Simulation summary

Compound; Symmetry; System; Functional; Remark; Result
Ba₄Sr₂AlGaO₂; I4/mmm; -; HSE06; -; volume 30.9 Å³/atom
HgZn₃S₄; R3m; neutral zinc-on-mercury antisite (site 1 of 2), 48-atom host supercell; HSE06; -; "mean outward shift of the defect site's first shell of neighbours -0.168 Å; largest shift of a host atom 0.238 Å"
CaMnRuGe₂; I-4m2; cadmium substituting for calcium, substitution level 1/5; PBEsol; -; "density of states within about 0.4 eV of the Fermi level 0.517 states/eV per atom; spin polarisation near the Fermi level -11.97 %; net spin moment of the cell 12.82 μB; largest spin moment on one atom 2.701 μB"
TiGeO₄(100) surface; I-4m2; 3.7 Å thick; PBEsol+DMFT; -; "largest lasting moment of a d shell in the paramagnet 0.000 μB; largest instantaneous moment of a d shell 1.191 μB"
Zr₄Zn₃Al; P4/mmm; neutral interstitial boron atom, relative to the pure elements, supercell of 32 atoms; optB88-vdW; doubtful: it includes the strain energy of another functional's geometry; formation energy 0.26 eV
Rh2Ni3; -; (0001) film, about 10 Å thick ({111} on the underlying cubic axes), with Co for the outermost Ni; r2SCAN; -; work function 5.01 eV
CsRbHgF₆; P3m1; neutral interstitial oxygen atom, relative to the pure elements, supercell of 27 atoms; r2SCAN+D4; -; formation energy 1.55 eV
InTeS₂(10-10) surface; R-3m; 10.9 Å thick; r2SCAN+D3(BJ); -; surface energy 0.48 J/m2
Ru₂Al₃; I4/mmm; -; r2SCAN; -; density of states within about 0.4 eV of the Fermi level 0.292 states/eV per atom
YbRu2Si2; -; (100) film, about 8 Å thick, with Co for the outermost Ru; r2SCAN; doubtful; work function 4.25 eV
D022 titanium trialuminide; -; cobalt substituting for aluminum (site 1 of 2), substitution level 1/27; PBEsol; -; substitution energy 1.36 eV
ThAu₂In; -; (110) film, about 12 Å thick, with silver in place of the outermost gold; BEEF-vdW; -; density of states within about 0.2 eV of the Fermi level 0.546 states/eV per atom
AgSn5; Fmmm; neutral Sn vacancy (10-fold site), 24-atom cell, Ag-rich; LDA; doubtful: it includes the strain energy of another functional's geometry; formation energy 0.72 eV
ReB2-type tungsten diboride; -; -; r2SCAN; -; "lattice constant a 2.927 Å; lattice constant c 7.727 Å"
Zr₂InGa₂; P4/mbm; silicon substituting for gallium, x_Si = 12.5%; r2SCAN; -; density of states within about 0.4 eV of the Fermi level 0.521 states/eV per atom
IrPTe(010) surface; Pca2₁; 12.1 Å thick; PET-OMAD-S (machine-learned potential); -; surface energy 0.83 J/m2